Relaxed structures from a DFT study of the reaction H2O* → OH* + H* on Rh(111) precovered with 1.9 (MeCp) per nm²

They can include metastable forms and reference structures, such as a clean host or a free molecule. Learned potentials proposed many of the starting structures, and made any amorphous part.

A slab (C18H21Rh100), relaxed in rev-vdW-DF2 with the first 50 atoms held:
139
Lattice="13.4753 0 0 -6.7377 11.67 0 0 0 25" pbc="T T F"
Rh 0 1.556 6
Rh 2.695 1.556 6
Rh 5.39 1.556 6
Rh 8.085 1.556 6
Rh 10.78 1.556 6
Rh -1.347 3.89 6
Rh 1.348 3.89 6
Rh 4.043 3.89 6
Rh 6.738 3.89 6
Rh 9.433 3.89 6
Rh -2.695 6.224 6
Rh 0 6.224 6
Rh 2.695 6.224 6
Rh 5.39 6.224 6
Rh 8.085 6.224 6
Rh -4.043 8.558 6
Rh -1.347 8.558 6
Rh 1.348 8.558 6
Rh 4.043 8.558 6
Rh 6.738 8.558 6
Rh -5.39 10.892 6
Rh -2.695 10.892 6
Rh 0 10.892 6
Rh 2.695 10.892 6
Rh 5.39 10.892 6
Rh 1.348 0.778 8.2
Rh 4.043 0.778 8.2
Rh 6.738 0.778 8.2
Rh 9.433 0.778 8.2
Rh 12.128 0.778 8.2
Rh 0 3.112 8.2
Rh 2.695 3.112 8.2
Rh 5.39 3.112 8.2
Rh 8.085 3.112 8.2
Rh 10.78 3.112 8.2
Rh -1.347 5.446 8.2
Rh 1.348 5.446 8.2
Rh 4.043 5.446 8.2
Rh 6.738 5.446 8.2
Rh 9.433 5.446 8.2
Rh -2.695 7.78 8.2
Rh 0 7.78 8.2
Rh 2.695 7.78 8.2
Rh 5.39 7.78 8.2
Rh 8.085 7.78 8.2
Rh -4.043 10.114 8.2
Rh -1.347 10.114 8.2
Rh 1.348 10.114 8.2
Rh 4.043 10.114 8.2
Rh 6.738 10.114 8.2
Rh 2.694 0.003 10.376
Rh 8.085 0.005 10.367
Rh 10.783 0.012 10.377
Rh 1.356 2.337 10.376
Rh 4.024 2.328 10.382
Rh 6.743 2.325 10.364
Rh 9.437 2.332 10.376
Rh 12.126 2.329 10.38
Rh -0.009 4.675 10.382
Rh 2.69 4.68 10.364
Rh 5.392 4.661 10.351
Rh 8.106 4.656 10.373
Rh 10.771 4.66 10.367
Rh -4.036 7.009 10.353
Rh -1.332 6.989 10.379
Rh 1.345 7.001 10.377
Rh 4.027 6.995 10.37
Rh 6.74 7 10.352
Rh -2.69 9.343 10.368
Rh 0.006 9.332 10.366
Rh 2.686 9.339 10.369
Rh 5.383 9.335 10.353
Rh -5.39 9.352 10.37
Rh -6.726 11.667 10.365
Rh -1.354 11.667 10.367
Rh -0.008 1.56 12.501
Rh 5.41 1.568 12.506
Rh -1.344 3.905 12.508
Rh 1.349 3.88 12.505
Rh 4.055 3.906 12.511
Rh 6.716 3.909 12.5
Rh -2.716 6.231 12.517
Rh 5.402 6.222 12.517
Rh 8.083 6.238 12.518
Rh -4.053 8.529 12.508
Rh 6.725 8.543 12.523
Rh -1.368 8.572 12.506
Rh 4.07 8.569 12.511
Rh 0 10.893 12.522
Rh 2.693 10.869 12.515
Rh 5.39 10.87 12.511
Rh 8.069 1.554 12.618
Rh 1.341 8.577 12.616
Rh -2.682 10.894 12.611
Rh 10.79 1.54 12.684
Rh 2.707 1.572 12.735
Rh 9.417 3.904 12.735
Rh -0.022 6.231 12.737
Rh 2.712 6.227 12.687
Rh -5.401 10.871 12.686
C 8.602 1.841 14.646
C 1.35 7.974 14.645
C -3.208 11.189 14.641
C 1.9 1.238 14.741
C 9.95 1.233 14.682
C 10.936 2.28 14.716
C 10.22 3.571 14.743
C 0.649 5.712 14.746
C 2.126 5.731 14.72
C 2.547 7.105 14.687
C -4.552 10.572 14.682
C -5.545 11.612 14.719
C 3.32 0.989 14.753
C 8.802 3.312 14.76
C 0.173 7.072 14.757
H 10.122 0.216 15.042
H 5.342 1.704 15.05
H 6.781 4.054 15.046
H 3.514 7.459 15.048
H -1.452 8.479 15.04
H -4.718 9.554 15.041
H 11.948 2.167 15.111
H 2.727 4.911 15.117
H -6.555 11.488 15.112
H 7.791 1.372 15.217
H 1.444 2.141 15.157
H 10.668 4.476 15.16
H 0.086 4.872 15.162
H 1.349 8.918 15.206
H -2.389 10.735 15.215
H 4.085 2.92 15.379
H 8.057 5.244 15.397
H -1.888 6.787 15.376
C 4.326 1.851 15.462
C 7.797 4.178 15.466
C -1.077 7.526 15.458
H 4.359 1.576 16.534
H 7.751 3.89 16.534
H -0.859 7.696 16.53
